First-principles data

## adsorbate-free monoclinic HfO2(-111), one impact of a neutral 25 eV Ar atom, incident at 30° from the normal, on a line that passes 0.55 Å from Hf 1.2 Å below the top and 1.68 Å from O 0.6 Å below the top, slab at 0 K, depths below the host's highest atom, negative above it
r²SCAN molecular dynamics results
remark: one trajectory, not a mean
slab kinetic energy at 1.2 fs: 0.00 eV
slab kinetic energy at 7.1 fs: 0.00 eV
slab kinetic energy at 13 fs: 0.00 eV
slab kinetic energy at 18.9 fs: 0.02 eV
slab kinetic energy at 24.9 fs: 0.25 eV
slab kinetic energy at 30.2 fs: 2.68 eV

## β-Si3N4(0001) (clean, reconstructed surface), one impact of a neutral 25 eV Ne atom, incident along the normal, on a line that passes 1.78 Å from N 0.8 Å below the top and 0.46 Å from Si 1.9 Å below the top, slab at 0 K, depths below the host's highest atom, negative above it
r²SCAN molecular dynamics results
remark: one trajectory, not a mean
slab kinetic energy at 0.8 fs: 0.00 eV
slab kinetic energy at 5 fs: 0.00 eV
slab kinetic energy at 9.3 fs: 0.03 eV
slab kinetic energy at 13.6 fs: 0.28 eV
slab kinetic energy at 18.3 fs: 3.33 eV
slab kinetic energy at 20.5 fs: 7.11 eV